Calculated properties

formula; space group; system; functional; remark; result
O-site Cl in amorphous In-Ga mixed oxide ([In]:[Ga] = 1:2); -; mean over sites; HSE06 (relaxed in HSE06); "a learned potential made the glass; not checked against measurements; a lower hop is often missed; one hop doesn't show how mobile it is"; lowest energy barrier for one Cl jump between sites at charge state +1 1.96 eV
CO2 adsorbed on α-cristobalite SiO2(101) with 4.9 F per nm²; -; coverage 0.61 per nm², intact; RPBE-D3//r2SCAN+rVV10; not checked against measurements; binding energy to the surface (negative if bound) -0.19 eV
hexagonal HfB₂; P6/mmm, No. 191; Fᵢ diffusion, in the fastest direction, within the (001) plane, under 1 bar of F2, as if the solution stayed dilute and no compound formed; r2SCAN+rVV10 + harmonic transition-state theory on rescaled r2SCAN geometries and vibrations; not checked against measurements; "base-10 logarithm of the permeability in atoms per meter per second at 100 °C -42.9; base-10 logarithm of the permeability in atoms per meter per second at 400 °C -15.8; base-10 logarithm of the permeability in atoms per meter per second at 800 °C -3.1"
freestanding monolayer h-BN; -; one impact of a neutral 25 eV F atom, incident along the normal, aimed at a point 0.1 Å from the highest B atom, on a line that passes 0.10 Å from B at the top and 1.38 Å from N at the top, slab at 0 K, at the moment of the greatest force on the projectile; PBEsol on r2SCAN geometries; "not checked against measurements; one trajectory, not a mean"; potential energy change ΔE_pot from the resting slab and far-off projectile 13.35 eV
amorphous In₂O₃ (a-In₂O₃); -; "O atom (bonded to 3 In; 3.00 Å from the defect) at interstitial H (charge +1; as a hydroxyl; nearest metals In at 2.4 Å, In at 2.4 Å, In at 2.5 Å, In at 2.7 Å and In at 3.5 Å)"; LAK on r2SCAN geometries; "such values missed their lab check; a learned potential made the glass; the structure isn't a minimum in HSE06"; NQCC C_Q for ¹⁷O 3.66 MHz
Sn_Si near the SiO₂/Si₃N₄ interface; -; 1.2 Å into the amorphous SiO2 from interface 2, at a site bonded to 1 N + 3 O; r²SCAN; "one site in one model; the same calculation in HSE06 missed its lab check"; effective electron correlation energy, U_eff, of the defect in charge state -1 0.39 eV
As dangling bond (backed by two Ga) with Se in place of the As near the interface of Al2O3 on As-terminated GaAs(001); -; 0.7 Å into the GaAs from interface 1, the upper As-terminated (001) face of GaAs against Al2O3; HISS; "one site in one model; the same calculation in HSE06 missed its lab check"; ε(+2/0) − E_VBM, GaAs 0.05 eV
HfF₄(100) surface with one added formula unit of HfF₄; -; ligand transfer F* + Hacac → acac* + HF, which hands acac to the added Hf atom (originally bonded to 6 F), 1.52 nm² cell; transition-state theory on rev-vdW-DF2//r2SCAN+rVV10; "r2SCAN+rVV10 missed its lab check on barriers; a higher saddle may lie on the way; a lower path may exist"; "log10 of the rate constant (s⁻¹) from the adsorbed state at 150 °C -5.7; log10 of the rate constant (s⁻¹) from the adsorbed state at 250 °C -2.1; log10 of the rate constant (s⁻¹) from the adsorbed state at 350 °C 0.3"
hydroxylated (1̄11) face of monoclinic-phase ZrO₂ bearing 4.5 bridging OH groups per square nanometer; -; "surface O atom (bonded to H and Zr, and to C of the adsorbate; 0.8 Å above the adsorbate-free surface's top heavy atom) beside intact adsorbed butanal, coverage 0.75 per nm²"; PBEsol ΔSCF on r2SCAN+rVV10 geometries; "its lab check passed, but had no case like this; a bond of the surface opens"; "BE(O 1s) relative to E_vac of the surface prior to adsorption (single-line experimental calibration) 537.63 eV; O 1s relative binding energy (substrate line set to zero) 2.80 eV"
gaseous SiF4(py); -; name: tetrafluoro(pyridine)silicon; binary-encounter-Bethe (BEB) theory on G0W0 levels//ωB97X-D3(BJ); not checked against measurements; "electron-impact total ionization cross section (TICS) at 100 eV 18.8 Å²; electron-impact total ionization cross section (TICS) at 200 eV 16.2 Å²; electron-impact total ionization cross section (TICS) at 500 eV 10.1 Å²; electron-impact total ionization cross section (TICS) at 1000 eV 6.29 Å²"
adsorbed Cl atom on the W(110) surface; -; 1.8 Cl atoms/nm², most stable site; RPBE on rescaled rev-vdW-DF2 geometries; the same calculation in rev-vdW-DF2 missed its lab check on pure metals; reaction energy of HCl(g) → Cl* + ½ H₂(g), negative if exothermic -1.44 eV
a single Ti adatom on Al(111) under 3% of biaxial compression; -; -; transition-state theory on PBEsol with r2SCAN+rVV10's prefactor; "not checked against measurements; functionals disagree on its spin"; "jump rate per path along the easiest diffusion direction at 25 °C 3.7e+08 s⁻¹; jump rate per path along the easiest diffusion direction at 100 °C 2.3e+09 s⁻¹; jump rate per path along the easiest diffusion direction at 250 °C 1.8e+10 s⁻¹; jump rate per path along the easiest diffusion direction at 400 °C 5.9e+10 s⁻¹"
cleavage of CH₂C* into CHC* and H* on Al/Cu-terminated η2-CuAl(001) (setting with b shortest and a longest); -; -; harmonic transition-state theory on optB88-vdW//rev-vdW-DF2; the same calculation in rev-vdW-DF2 missed its lab check on barriers; "log10(k_f/s⁻¹) at 200 °C 2.8; log10(k_f/s⁻¹) at 300 °C 4.6; log10(k_f/s⁻¹) at 400 °C 5.8; base-10 logarithm of the per-site reverse rate constant in s⁻¹ at 300 °C and unit coverages 7.4"
Ga on Si's site near the interface of SiO2 on the polar faces of GaN; -; 1.3 Å into the amorphous SiO2 from interface 2, the N face, (000-1), of GaN against SiO2, at a site bonded to 1 N + 3 O; TASK; "one site in one model; shallow levels aren't counted"; "preferred charge state in the p-type limit (Fermi level at the GaN VBM) 1 e; thermodynamically stable charge state at E_F = E_CBM in GaN -1 e"
clean (101)-oriented anatase-type TiO₂ surface; -; O atom (bonded to O and 2 Ti of the surface) of adsorbed atomic O, coverage 0.86 per nm²; PBEsol ΔSCF on r2SCAN+rVV10 geometries; not checked against measurements; ΔE_B(O 1s) relative to O bound to 2 H in H₂O(g) -1.70 eV
Si (Fd-3m) with S on 3.12% of the Si sites (1.5×10²¹ cm⁻³); -; periodic array of neutral dopants, at the undoped r2SCAN lattice; r²SCAN; -; "average relative lattice constant change expected on relaxing the supercell -0.064 %; dopant lattice expansion coefficient β = (Δa/a)/N -0.41 Å^3"
a Ti vacancy in a stack of amorphous HfO2 and amorphous SiO2 between TiN(001) electrodes with 1.7 more O per nm²; -; 4.2 Å inside the electrode from interface 1 (with the amorphous HfO2), at a site bonded to 6 N, 8.6×10¹³ per cm²; GGA-PBEsol; "one site in one model; not checked against measurements"; E_f(E_F = E_F,electrode) relative to hcp Ti 3.58 eV
SiH₂I₂* dissociation to SiH₂I* + I* at the (111) surface of molybdenum; -; -; rev-vdW-DF2; "it probably has a faster way to split; the saddle is mainly another motion than the bond's breaking; a reactant or product has no intact minimum; further bonds break past the saddle"; "breaking Si-I bond distance at the TS 2.60 angstrom; transition-state imaginary-mode wavenumber with immobile slab atoms, sign dropped 50 cm⁻¹; net atomic Bader charges summed over the adsorbate in the transition state -0.30 e; zero-point vibrational energy correction to the forward reaction barrier -0.01 eV"
bare buckled-dimer Ge(100)-p(2×2) surface; -; "band of the symmetric N-C stretch of CH3 bonded to N (the lower in wavenumber of 2 such; one mode per cell) at the reacting site after the step Hf(NMe2)4 → Hf(NMe2)3* + NMe2*, 1.3 nm² cell"; GGA-PBEsol; "not checked against measurements; another conformer than in r2SCAN+rVV10; the product may have lower forms; rough, from few k-points"; in-plane IR intensity per cell (x + y) 160 km/mol
reaction of SiH₂I₂ with SiH₂Cl₂ to form SiHCl₂SiHI₂ and H₂ in the gas phase; -; -; PW6B95-D3(BJ)//ωB97X-D3(BJ); not checked against measurements; activation enthalpy at 298 K relative to the separated reactants on the singlet surface 248.6 kJ/mol
hydroxylated rutile SnO₂(110) at terminal and bridging OH coverages of 4.7 and 4.7 per nm²; -; "reaction O-H* + O-Sn(iPr)(NMe2)2* → (O)2Sn(iPr)(NMe2)* + HNMe2 (later ligand exchange; following O-H* + Sn(iPr)(NMe2)3 → O-Sn(iPr)(NMe2)2* + HNMe2; the grafted Sn is bonded to one O of the surface), 1.29 nm² cell"; r2SCAN+rVV10; sensitive to the slab's thickness; Sn-O internuclear distance across the new bond in the optimized product structure 2.08 angstrom
pristine Ru(0001) slab; -; "band of the C-C stretch of CH bonded to two C and Ru (mixed with the bend of CH bonded to two C and Ru; the 5th highest in wavenumber of 5 such; one mode per cell) at the reacting site after the step RuCp2 → Ru(C5H5)* + C5H5*, 1.0 nm² cell"; r2SCAN+rVV10; the product may have lower forms; "d_avg of the bonds involved in the stretching mode 1.468 angstrom; Cartesian IFC between the bonded atoms in the bond direction 21.5 eV/Å²; participation of the named motion in the band 40 %"
aqueous Ga-Sb scission with HCl as the etching species (GaCl₂(H₂O)-SbH₂ cluster for GaSb); -; 3 further explicit waters, etchant at 1 mol/L, its parts already together, a path on which the metal first binds the new group; PBE0-D3(BJ)/SMD//B3LYP-D4; "this method missed its lab check; the change with temperature is unreliable; the metal has fewer neighbors than in many solids, so may react far more easily than its film; the metal may hold too few waters; ωB97M-V's barriers on metals are below measured ones"; lg(k/s⁻¹) per bond from Eyring theory at 80 °C and c(preassociated etchant) = 1 mol/L 2.9
GaAs; -; substitutional selenium impurity at the arsenic site adjacent to a gallium vacancy, charge -2, atom: Se with 3 Ga at 2.48 Å, part of the defect; r2SCAN ΔSCF; "such values missed their lab check, which had only other elements; one k-point can split like atoms by about 0.3 eV"; "Se 3d BE shift referenced to the selenium-on-arsenic defect with charge +1 -1.19 eV; initial-state component of the Se 3d XPS chemical shift, referenced to selenium substituting for arsenic in the +1 charge state -1.27 eV; final-state relaxation contribution to the Se 3d BE shift (reference: Se on the As sublattice at charge +1) 0.08 eV"